Relaxed structures from a DFT study of interstitial H near the interface of amorphous SiO2 on monolayer MoS2

They can include metastable forms and reference structures, such as a clean host or a free molecule. Learned potentials proposed many of the starting structures, and made any amorphous part.

A periodic cell (H17Mo32O172S64Si82, net moment 1 μB), relaxed in HSE06+D3(BJ):
367
Lattice="12.6898 10.9897 0 -12.6898 10.9897 0 0 0 22.2049" pbc="T T T"
S -0.791 2.79 1.544
S -5.555 5.527 1.536
S -2.375 5.532 1.539
S -7.141 8.282 1.533
S -3.961 8.286 1.53
S -0.798 8.277 1.547
S 8.724 8.296 1.542
S -8.737 11.039 1.539
S -5.556 11.02 1.518
S -2.377 11.022 1.52
S 0.792 11.032 1.539
S 3.961 11.032 1.546
S 7.128 11.03 1.545
S 10.309 11.028 1.539
S -7.139 13.747 1.501
S -3.958 13.773 1.513
S -0.786 13.783 1.518
S 2.38 13.787 1.532
S 5.553 13.779 1.537
S 8.725 13.772 1.538
S -5.525 16.538 1.506
S -2.361 16.534 1.522
S 0.802 16.538 1.531
S 3.964 16.526 1.537
S -0.799 19.277 1.544
S 2.37 2.813 1.569
S 0.803 5.537 1.567
S 3.953 5.539 1.607
S 2.394 8.278 1.598
S 5.534 8.28 1.573
S -11.901 11.04 1.551
S 2.387 19.278 1.57
Mo -5.547 12.851 3.05
Mo -7.087 15.575 3.004
Mo -3.947 15.608 3.048
Mo 0.79 1.876 3.092
Mo -3.966 4.615 3.072
Mo -0.805 4.623 3.081
Mo 2.359 4.626 3.141
Mo -5.545 7.366 3.061
Mo -2.388 7.367 3.075
Mo 0.777 7.373 3.099
Mo 3.955 7.374 3.142
Mo 7.146 7.369 3.077
Mo -10.312 10.126 3.088
Mo -7.141 10.12 3.067
Mo -3.971 10.11 3.059
Mo -0.799 10.116 3.072
Mo 2.372 10.136 3.093
Mo 5.545 10.126 3.091
Mo 8.719 10.115 3.078
Mo -8.729 12.868 3.079
Mo -2.376 12.86 3.052
Mo 0.793 12.87 3.066
Mo 3.963 12.871 3.072
Mo 7.136 12.865 3.078
Mo 10.308 12.86 3.079
Mo -0.788 15.617 3.058
Mo 2.379 15.615 3.075
Mo 5.548 15.609 3.074
Mo -2.381 18.357 3.072
Mo 0.788 18.359 3.08
Mo 3.97 18.35 3.079
Mo -0.797 21.105 3.082
S -0.801 2.797 4.605
S 2.38 2.766 4.639
S -5.55 5.537 4.605
S -2.397 5.536 4.61
S 0.746 5.543 4.641
S -7.125 8.279 4.59
S -3.975 8.285 4.604
S -0.815 8.293 4.622
S 2.352 8.319 4.639
S 5.583 8.288 4.619
S 8.727 8.28 4.613
S -11.904 11.031 4.627
S -8.721 11.044 4.609
S -5.55 11.034 4.598
S -2.396 11.03 4.585
S 7.138 11.04 4.62
S 10.298 11.023 4.604
S 0.775 11.051 4.616
S 3.958 11.06 4.619
S -7.122 13.781 4.591
S -3.959 13.775 4.586
S -0.795 13.792 4.579
S 2.375 13.783 4.609
S 5.549 13.782 4.614
S 8.724 13.777 4.615
S -5.541 16.507 4.585
S -2.378 16.518 4.596
S 0.787 16.525 4.612
S 3.966 16.522 4.616
S -0.799 19.27 4.617
S 2.381 19.274 4.617
S 3.851 5.598 4.806
H 2.996 6.099 5.762
H -7.791 8.858 6.732
H 4.95 8.913 6.693
O -1.557 1.375 7.114
O -1.542 12.366 7.099
H -0.866 6.688 7.212
H -0.843 17.692 7.236
O -8.078 9.571 7.309
O 4.617 9.556 7.326
H 10.784 11.55 7.481
H -1.912 11.56 7.463
O -1.708 3.964 7.68
H -2.48 8.306 7.708
O -3.017 9.112 7.743
O 9.674 9.115 7.746
O -1.703 14.954 7.675
H -2.479 19.297 7.707
O -1.637 6.639 7.78
O -1.633 17.631 7.778
O 0.634 2.725 7.911
O 0.639 13.718 7.909
Si -0.995 2.561 8.043
O -5.508 9.844 8
O 7.183 9.849 8.007
Si -0.99 13.552 8.034
Si -7.051 10.09 8.433
Si 5.642 10.094 8.445
Si -1.845 5.265 8.638
Si -1.842 16.255 8.633
Si -4.287 9.071 8.736
Si 8.404 9.071 8.739
O -7.405 11.64 8.707
O 5.285 11.644 8.716
O -9.593 13.123 8.864
O 3.1 13.128 8.869
O -4.687 7.56 9.143
O 8 7.559 9.138
Si 1.543 2.321 9.202
O -3.339 5.324 9.235
Si 1.545 13.314 9.202
O -3.339 16.313 9.224
O -7.193 14.116 9.45
O -6.048 5.382 9.504
Si -8.133 12.817 9.515
Si 4.557 12.821 9.524
O 5.504 14.116 9.463
O -6.048 16.368 9.494
O -1.294 2.229 9.618
O -1.294 13.214 9.608
O 0.917 0.903 9.75
O 0.92 11.895 9.747
O -0.685 5.138 9.754
Si -4.641 6.106 9.809
O -7.207 9.27 9.811
O 5.487 9.281 9.827
O -0.688 16.126 9.754
Si -4.641 17.093 9.8
O -3.963 9.839 10.117
O 8.729 9.832 10.122
O 4.08 5.146 10.264
Si -7.14 15.487 10.292
Si 5.55 15.49 10.3
O 4.077 16.131 10.27
O 1.303 3.453 10.355
O 1.666 6.038 10.434
O -1.503 10.741 10.416
O 11.184 10.744 10.422
Si -0.547 12.043 10.446
O 1.3 14.442 10.357
O 1.663 17.028 10.436
Si -0.548 1.054 10.453
Si 0.588 4.864 10.699
O 3.679 7.646 10.737
Si 0.584 15.854 10.7
O 3.679 18.631 10.742
Si -8.159 8.943 11.048
Si -3.002 10.697 11.047
Si 3.144 6.183 11.057
Si 4.527 8.947 11.056
Si 9.685 10.697 11.052
O -3.573 12.22 11.143
O 9.109 12.219 11.144
O -8.29 12.53 11.099
O 4.394 12.532 11.106
Si 3.141 17.169 11.058
O -9.219 10.135 11.296
O 3.465 10.137 11.303
O -4.554 6.054 11.425
O -4.557 17.038 11.416
O -6.819 15.334 11.879
O 5.872 15.343 11.887
O -0.241 1.45 11.992
O -2.116 5.966 12.003
O -0.246 12.439 11.986
O -2.121 16.961 12
Si -8.941 11.487 12.138
Si 3.742 11.49 12.145
O -3.522 3.652 12.206
O -3.519 14.641 12.207
O 0.191 4.985 12.281
O -7.198 8.77 12.344
O 0.185 15.975 12.281
Si -3.524 5.273 12.381
O 5.479 8.768 12.358
O -5.686 13.133 12.437
Si -4.066 13.128 12.389
O 6.998 13.137 12.439
Si 8.618 13.129 12.39
Si -3.526 16.263 12.376
O -2.976 10.078 12.548
O 0.753 10.057 12.52
O 0.757 21.047 12.518
O 9.71 10.079 12.553
O 3.118 5.934 12.664
O -10.322 12.115 12.675
O 2.36 12.116 12.683
O 3.11 16.919 12.666
O -0.159 7.6 12.756
O -0.161 18.592 12.754
Si -0.792 6.123 12.906
Si -11.848 11.639 12.885
Si 0.834 11.639 12.885
Si -0.797 17.116 12.904
Si -6.613 14.286 13.082
Si 6.077 14.292 13.088
O -7.914 11.072 13.322
O 4.769 11.075 13.329
Si 0.7 8.755 13.47
Si -6.9 9.825 13.539
Si 5.783 9.828 13.547
O -5.384 10.341 13.548
O 7.299 10.345 13.547
Si 0.699 19.745 13.468
O 2.207 8.191 13.704
O -3.601 12.313 13.729
O 9.083 12.315 13.73
O -8.005 13.765 13.73
O 4.685 13.774 13.738
O 2.206 19.18 13.704
Si -3.828 10.695 13.793
Si 8.854 10.698 13.795
O -3.793 5.588 13.93
O -3.8 16.581 13.924
Si 2.78 6.712 14.041
Si 2.775 17.699 14.041
O -5.801 14.906 14.348
O 0.432 0.865 14.42
O 0.415 11.854 14.419
O 6.893 14.908 14.353
O -1.267 16.976 14.449
O -1.259 5.98 14.452
O 1.618 5.978 14.922
O 4.147 6.82 14.91
O -7.163 9.086 14.937
O 5.524 9.094 14.948
O 0.072 9.268 14.886
O 1.612 16.969 14.925
O 4.144 17.806 14.908
O 0.071 20.26 14.882
Si -2.757 6.038 15.079
Si -2.766 17.031 15.074
O 2.839 3.816 15.245
O -3.32 10.075 15.176
O 9.359 10.079 15.178
Si -8.594 13.83 15.241
Si 4.099 13.84 15.251
O 2.842 14.814 15.259
O -3.327 7.473 15.535
O -3.34 18.465 15.532
Si 0.295 10.724 15.568
Si 0.294 21.714 15.567
Si -7.868 7.95 15.832
Si 4.822 7.952 15.84
O -9.068 12.383 15.763
O 3.629 12.392 15.772
Si -5.899 14.668 15.946
Si 1.824 4.793 16.01
Si 6.796 14.673 15.952
Si 1.82 15.789 16.018
O -2.736 5.007 16.318
Si -3.432 8.9 16.271
Si 9.252 8.901 16.27
O -7.469 14.421 16.253
O 5.226 14.431 16.26
O -2.746 15.999 16.312
O -11.021 10.703 16.402
O 1.678 10.708 16.389
O -5.067 13.346 16.403
O 7.626 13.349 16.409
O 0.533 3.915 16.486
O -0.885 11.186 16.522
O 11.795 11.194 16.507
O 0.531 14.907 16.493
O -9.016 8.667 16.715
O 3.671 8.663 16.725
O -5.284 4.915 16.815
O -5.294 15.901 16.811
O -6.752 7.383 16.877
O 5.939 7.385 16.883
Si -9.989 11.808 16.956
Si 2.703 11.811 16.958
O -4.829 9.122 17.085
O 7.861 9.124 17.093
O -2.169 19.916 17.249
O -2.172 8.927 17.261
O 2.461 5.412 17.368
O 2.45 16.416 17.376
Si -3.807 4.906 17.525
Si -3.816 15.896 17.52
O -3.054 12.106 17.562
O 9.634 12.102 17.573
O 1.903 2.011 17.688
O 1.9 12.999 17.691
Si -4.297 13.085 17.816
Si 8.394 13.086 17.823
Si 0.638 3.017 17.858
Si -6.012 8.385 17.936
Si 6.678 8.388 17.944
Si -1.507 11.811 17.863
Si 11.184 11.809 17.857
Si 0.636 14.008 17.864
O -9.049 11.035 18.011
O 3.64 11.036 18.014
Si -8.831 9.435 18.129
Si 3.857 9.436 18.136
O -0.692 2.178 18.207
O -0.693 13.17 18.214
O -3.698 3.518 18.338
O -3.703 14.508 18.333
O -3.496 6.129 18.5
O -7.241 9.294 18.529
O 5.447 9.296 18.535
O -3.507 17.12 18.494
O -0.025 8.517 18.737
Si -1.542 9.087 18.737
O -0.021 19.494 18.718
Si -1.535 20.071 18.724
H -5.877 11.787 18.764
H 6.813 11.79 18.772
O -5.303 12.531 18.948
Si 2.116 5.234 18.957
O -1.441 10.689 19.039
O 11.263 10.683 19.028
O 7.384 12.537 18.955
Si 2.113 16.227 18.965
O 1.007 4.038 19.058
O -9.964 8.839 19.109
O 2.723 8.847 19.117
O 1.008 15.028 19.063
O -5.273 7.79 19.241
O 7.417 7.795 19.25
H 3.968 4.136 19.561
O 1.508 6.581 19.566
Si 1.313 8.18 19.603
H 3.969 15.127 19.554
O 1.508 17.571 19.587
Si 1.312 19.171 19.596
Si -3.801 7.219 19.653
O -2.587 8.304 19.709
Si -3.798 18.21 19.651
O -2.582 19.292 19.697
O 3.454 4.906 19.8
O 3.455 15.895 19.8
O -3.867 6.569 21.12
O 0.97 8.727 21.075
O -3.849 17.562 21.118
O 0.958 19.743 21.056
H -4.657 6.102 21.396
H -4.638 17.107 21.417
H 1.635 8.625 21.764
H 1.617 19.652 21.753

A periodic cell (H17Mo32O172S64Si82, charge -1), relaxed in HSE06+D3(BJ):
367
Lattice="12.6898 10.9897 0 -12.6898 10.9897 0 0 0 22.2049" pbc="T T T"
S -7.154 13.766 1.43
S -5.522 16.582 1.437
S -0.801 2.825 1.515
S 2.361 2.858 1.535
S -5.567 5.556 1.512
S -2.391 5.565 1.517
S 0.793 5.574 1.54
S 3.915 5.585 1.536
S -7.155 8.309 1.5
S -3.981 8.32 1.499
S -0.82 8.313 1.511
S 5.513 8.303 1.537
S 8.72 8.335 1.5
S -11.908 11.08 1.522
S -8.75 11.067 1.495
S -5.571 11.051 1.473
S -2.397 11.058 1.482
S 0.772 11.069 1.501
S 3.947 11.062 1.51
S 7.114 11.058 1.515
S 10.301 11.065 1.511
S -3.969 13.808 1.463
S -0.8 13.82 1.483
S 2.366 13.82 1.502
S 5.541 13.809 1.51
S 8.713 13.805 1.515
S -2.365 16.571 1.485
S 0.79 16.572 1.503
S 3.951 16.555 1.51
S -0.805 19.315 1.513
S 2.376 19.31 1.541
S 2.376 8.306 1.569
Mo -7.11 15.622 2.883
Mo -5.56 7.398 3.033
Mo -2.406 7.408 3.043
Mo 7.145 7.389 3.02
Mo -3.992 10.149 3.022
Mo 8.709 10.145 3.043
Mo -7.155 10.154 3.025
Mo -0.82 10.153 3.034
Mo -8.724 12.902 3.022
Mo -5.565 12.891 2.993
Mo -2.394 12.898 3.011
Mo 0.774 12.903 3.031
Mo 3.948 12.899 3.04
Mo -3.966 15.644 2.995
Mo 2.366 15.646 3.047
Mo 5.533 15.639 3.048
Mo -0.802 15.651 3.025
Mo -2.39 18.394 3.034
Mo 3.957 18.381 3.049
Mo 0.782 1.917 3.061
Mo -3.981 4.647 3.051
Mo -0.815 4.658 3.051
Mo 2.362 4.687 3.122
Mo 0.751 7.412 3.068
Mo 3.923 7.379 3.12
Mo -10.32 10.161 3.053
Mo 2.352 10.172 3.052
Mo 5.526 10.152 3.055
Mo 7.124 12.893 3.05
Mo 10.299 12.895 3.052
Mo 0.778 18.393 3.051
Mo -0.803 21.141 3.052
S -2.418 11.07 4.546
S -3.986 13.815 4.533
S -0.816 13.825 4.544
S -7.14 13.866 4.519
S -5.597 16.525 4.518
S -0.806 2.833 4.578
S 2.388 2.805 4.597
S -5.567 5.57 4.58
S -2.403 5.577 4.58
S 0.734 5.584 4.611
S -7.14 8.318 4.555
S -3.993 8.328 4.572
S -0.836 8.337 4.59
S 5.572 8.302 4.573
S 8.708 8.304 4.57
S 2.329 8.353 4.605
S -11.907 11.071 4.594
S -8.725 11.09 4.565
S -5.573 11.083 4.555
S 0.756 11.084 4.58
S 3.939 11.084 4.583
S 7.122 11.061 4.585
S 10.287 11.053 4.572
S 2.358 13.811 4.577
S 5.534 13.808 4.585
S 8.711 13.805 4.59
S -2.404 16.552 4.555
S 0.77 16.558 4.582
S 3.951 16.554 4.588
S -0.812 19.304 4.585
S 2.371 19.31 4.586
S 3.771 5.673 4.863
H 2.815 6.228 5.714
H -7.728 8.953 6.643
H 4.971 8.977 6.616
H -1.626 6.424 6.764
H -1.007 17.609 7.047
O 11.116 12.35 7.11
O -1.555 12.376 7.09
O -8.044 9.587 7.294
O 4.639 9.586 7.285
H -1.884 11.544 7.433
H 10.803 11.513 7.457
O -1.736 3.939 7.681
O -1.675 6.591 7.712
O -1.708 14.956 7.674
H -2.47 19.311 7.709
H -2.423 8.338 7.752
O -2.981 9.13 7.78
O 9.694 9.134 7.771
O -1.655 17.627 7.755
O 0.623 2.711 7.897
O 0.636 13.718 7.906
Si -1.006 2.544 8.031
O -5.482 9.853 8.021
O 7.197 9.865 8.02
Si -0.994 13.552 8.026
Si -7.032 10.101 8.428
Si 5.645 10.097 8.426
Si -1.872 5.252 8.621
Si -1.852 16.26 8.623
Si 8.414 9.083 8.749
O -7.392 11.649 8.722
O 5.288 11.644 8.731
Si -4.266 9.071 8.754
O -9.592 13.133 8.869
O 3.101 13.135 8.875
O -4.661 7.552 9.141
O 8.009 7.57 9.146
Si 1.539 2.331 9.188
Si 1.544 13.323 9.198
O -3.341 16.315 9.24
O -3.352 5.281 9.273
O -6.063 5.398 9.511
Si -8.131 12.826 9.517
Si 4.559 12.825 9.526
O -7.193 14.128 9.463
O 5.504 14.122 9.465
O -6.055 16.385 9.508
O -1.292 2.226 9.615
O -1.294 13.216 9.604
O -0.705 5.183 9.735
O -0.696 16.146 9.748
O 0.925 0.913 9.756
Si -4.644 6.101 9.815
O -7.211 9.273 9.8
O 5.462 9.261 9.792
O 0.923 11.904 9.752
Si -4.643 17.103 9.805
O -3.957 9.822 10.149
O 8.731 9.84 10.139
O 1.282 3.475 10.326
O 4.073 5.15 10.288
O 1.294 14.457 10.348
Si -7.144 15.499 10.304
Si 5.542 15.495 10.303
O 4.066 16.128 10.279
O 1.659 6.055 10.435
O -1.5 10.747 10.424
O 11.193 10.748 10.432
Si -0.546 12.051 10.445
O 1.659 17.043 10.437
Si -0.541 1.061 10.454
Si 0.569 4.888 10.672
Si 0.578 15.869 10.688
O 3.673 7.649 10.776
O 3.687 18.633 10.752
Si -8.153 8.95 11.044
Si 4.53 8.953 11.046
Si 3.13 6.185 11.073
Si -2.996 10.7 11.06
Si 9.694 10.706 11.059
O -3.575 12.222 11.148
O -8.292 12.537 11.102
O 4.397 12.546 11.113
Si 3.136 17.175 11.063
O 9.122 12.23 11.152
O -9.215 10.138 11.301
O 3.473 10.148 11.298
O -4.573 6.063 11.435
O -4.561 17.052 11.423
O -6.816 15.345 11.891
O 5.865 15.346 11.891
O -0.236 1.46 11.994
O -2.131 5.998 12.001
O -0.243 12.447 11.987
O -2.124 16.972 11.999
Si -8.938 11.493 12.14
Si 3.746 11.498 12.145
O -3.516 3.667 12.212
O -3.523 14.65 12.203
O 0.171 4.995 12.258
O -7.186 8.782 12.337
O 5.505 8.794 12.335
O 0.181 15.986 12.273
Si -3.53 5.29 12.383
O -5.69 13.138 12.435
Si -4.07 13.137 12.389
O 7.007 13.147 12.44
Si 8.628 13.143 12.394
Si -3.529 16.273 12.376
O 0.76 10.064 12.522
O 0.761 21.055 12.523
O -2.96 10.094 12.567
O 9.721 10.094 12.564
O 3.087 5.927 12.681
O -10.318 12.12 12.681
O 2.364 12.123 12.685
O 3.101 16.925 12.671
O -0.156 7.611 12.754
O -0.162 18.603 12.755
Si -0.798 6.137 12.893
Si -11.845 11.648 12.888
Si 0.836 11.648 12.885
Si -0.797 17.126 12.899
Si -6.612 14.293 13.09
Si 6.081 14.298 13.09
O -7.909 11.079 13.324
O 4.769 11.081 13.332
Si 0.702 8.763 13.473
Si -6.892 9.833 13.536
Si 5.795 9.84 13.537
O -5.376 10.354 13.547
O 7.307 10.37 13.544
Si 0.698 19.755 13.474
O 2.206 8.196 13.716
O -3.604 12.331 13.734
O 9.092 12.333 13.737
O -8.007 13.78 13.74
O 4.694 13.776 13.748
O 2.201 19.184 13.716
Si -3.824 10.712 13.802
Si 8.861 10.715 13.801
O -3.793 5.601 13.934
O -3.797 16.587 13.926
Si 2.776 17.704 14.049
Si 2.777 6.716 14.057
O 0.432 0.876 14.422
O -1.255 5.988 14.442
O 0.417 11.864 14.418
O -5.787 14.897 14.354
O 6.899 14.916 14.353
O -1.262 16.984 14.445
O 4.162 6.825 14.899
O -7.152 9.088 14.931
O 5.545 9.091 14.932
O 0.07 9.279 14.886
O 1.622 16.97 14.94
O 4.151 17.812 14.905
O 0.067 20.273 14.887
O 1.629 6.001 14.971
Si -2.75 6.052 15.075
Si -2.76 17.039 15.073
O -3.321 10.096 15.187
O 9.357 10.092 15.185
O 2.848 3.839 15.271
Si -8.591 13.846 15.255
Si 4.112 13.842 15.262
O 2.852 14.813 15.272
O -3.314 7.491 15.529
O -3.332 18.475 15.529
Si -12.392 10.737 15.572
Si 0.301 10.733 15.569
Si -7.86 7.957 15.83
Si 4.839 7.956 15.828
O -9.07 12.4 15.772
O 3.65 12.393 15.788
Si -5.89 14.67 15.956
Si 6.809 14.683 15.953
Si 1.834 15.791 16.033
Si 1.842 4.812 16.055
O -2.725 5.022 16.314
Si -3.43 8.913 16.275
Si 9.256 8.909 16.273
O -7.459 14.432 16.257
O 5.24 14.439 16.266
O -2.73 16.005 16.308
O -11.012 10.71 16.398
O 1.691 10.712 16.379
O -5.072 13.342 16.425
O 7.641 13.361 16.41
O 0.547 3.939 16.526
O -0.869 11.2 16.531
O 11.805 11.215 16.515
O 0.546 14.91 16.51
O -9.009 8.676 16.707
O 3.688 8.671 16.708
O -5.272 4.927 16.811
O -5.274 15.905 16.806
O -6.747 7.389 16.876
O 5.952 7.386 16.873
Si -9.987 11.818 16.965
Si 2.715 11.807 16.965
O -4.828 9.124 17.084
O 7.866 9.126 17.099
O -2.162 19.932 17.244
O -2.171 8.944 17.263
O 2.485 5.42 17.418
O 2.469 16.416 17.39
Si -3.795 4.922 17.522
Si -3.799 15.9 17.519
O -3.036 12.121 17.567
O 9.64 12.111 17.584
O 1.891 2.006 17.699
O 1.911 12.995 17.698
Si -4.286 13.089 17.831
Si 8.406 13.102 17.828
Si 0.644 3.027 17.89
Si -6.009 8.392 17.94
Si 6.685 8.381 17.946
Si -1.494 11.82 17.874
Si 11.192 11.821 17.869
Si 0.654 14.009 17.88
O -9.041 11.039 18.01
O 3.638 11.022 18.024
Si -8.829 9.438 18.126
Si 3.861 9.422 18.132
O -0.693 2.193 18.227
O -0.677 13.175 18.23
O -3.684 3.535 18.336
O -3.68 14.514 18.33
O -3.486 6.15 18.489
O -7.244 9.292 18.53
O 5.449 9.283 18.537
O -3.489 17.133 18.481
O -0.023 8.522 18.72
Si -1.538 9.095 18.739
H -6.023 11.973 18.745
O -0.018 19.496 18.703
Si -1.53 20.078 18.722
H 6.851 11.79 18.804
Si 2.12 5.24 18.999
O -1.43 10.695 19.046
O 11.272 10.688 19.032
O -5.262 12.507 18.971
O 7.391 12.565 18.961
Si 2.127 16.234 18.981
O 1.012 4.041 19.094
O -9.966 8.84 19.096
O 2.726 8.811 19.098
O 1.033 15.025 19.079
O -5.27 7.795 19.244
O 7.423 7.787 19.25
O 1.467 6.578 19.6
Si 1.304 8.183 19.604
H 3.948 15.113 19.648
O 1.507 17.577 19.585
Si 1.311 19.178 19.591
Si -3.796 7.227 19.655
O -2.582 8.311 19.709
Si -3.789 18.207 19.652
O -2.58 19.3 19.688
O 3.493 4.871 19.76
O 3.466 15.92 19.825
H 3.521 4.92 20.717
O 0.949 19.762 21.04
O -3.857 6.559 21.109
O 0.963 8.775 21.055
O -3.819 17.548 21.106
H -4.662 6.147 21.428
H -4.608 17.14 21.473
H 1.592 8.649 21.774
H 1.589 19.668 21.754
